Calculated properties

Ca₂YIn₂ in No. 62 was studied in r2SCAN, where its nearest neighbours (Ca–In) equals 3.20 Å and its nearest neighbours (Y–In) equals 3.23 Å.
Within r2SCAN, NpMn₂Ge₂ in No. 139 (remark: metallic, and in good metals electrons carry most of the heat) is found to have a bulk over shear modulus of 1.34, a longitudinal sound speed of 4.29 km/s, a transverse sound speed of 2.63 km/s, a mean sound speed of 2.90 km/s, a Debye temperature of 327 K and a minimum lattice thermal conductivity of 0.76 W/(m K).
Within r2SCAN+rVV10, K₃PaTi₂Te₆ in No. 12 is found to have a net magnetic moment of 0.33 μB/atom.
As₂S₃ (arsenic trisulfide) in No. 166 was studied in r2SCAN+rVV10, where its bulk over shear modulus equals 1.54, its longitudinal sound speed equals 4.42 km/s, its transverse sound speed equals 2.61 km/s, its mean sound speed equals 2.89 km/s, its Debye temperature equals 315 K and its minimum lattice thermal conductivity equals 0.72 W/(m K). In experiments on As2S3 (amorphous), the longitudinal speed of sound is 2.6 km/s (298 K), the transverse speed of sound is 1.49 km/s (290 K) and the Debye temperature is 165 K (low-temperature limit).
CrTi₃Te₆ in No. 148 was studied in r2SCAN, where its bulk modulus equals 44 GPa.
Within r2SCAN+rVV10, BaSiP₂ in No. 15 is found to have a distance to the next valence band of 0.00 eV.
La₂YRh₄Sb₃ in No. 115 was studied in r2SCAN, where its mean Bader charge (La) equals 1.55 e, its mean Bader charge (Y) equals 1.53 e, its mean Bader charge (Rh) equals -0.98 e and its mean Bader charge (Sb) equals -0.24 e.
RhPt₉Al₂ in No. 123 was studied in r2SCAN, where its mean Bader charge (Rh) equals 0.31 e, its mean Bader charge (Pt) equals -0.52 e and its mean Bader charge (Al) equals 2.19 e.
Within r2SCAN, Sr₂AuZn₂ in No. 38 is found to have a width of hyperbolic range of 0.00 eV and a mean interband ε2 from 800 to 2500 nm of 28.
ThSb₂ (thorium diantimonide) in No. 129 was studied in r2SCAN+rVV10, where its formation energy equals -0.93 eV/atom.
KLiPbO₃ in No. 11 was studied in r2SCAN, where its r2SCAN gap without the coupling equals 1.72 eV.
Within r2SCAN shifted to the HSE06 gap, YTiSbO₆ in No. 149 is found to have an onset of direct absorption at 1 per μm of 4.86 eV, a calculated onset above band gap of 0.22 eV, an onset of direct absorption at 10 per μm of 5.12 eV, a direct absorption at 589 nm of 0.00 per μm and an efficiency of an ideal solar cell 0.5 μm thick by direct absorption of 0.0 %.